DFT results

monoclinic Hg2ZnTe3 (C2), substitutional lithium impurity at the mercury site (LiHg), 1 in 8 by PET-OMat-S+D3(BJ) (machine-learned potential) -> ΔE_sub -1.02 eV
trigonal GaBNSb (P3m1), (11-20) face, 5.2 Å film by DFT (PBEsol) -> work function φ 4.60 eV
trigonal ordered InSe0.5S0.5 (P3m1), two-dimensional (2D) nanosheet, 3 layers by PBE+D3(BJ) -> cleaving energy 0.30 J/m^2
rock-salt LaSe (Fm-3m), neutral Se vacancy, 32-atom cell, Se-rich by r2SCAN meta-GGA -> formation energy 4.96 eV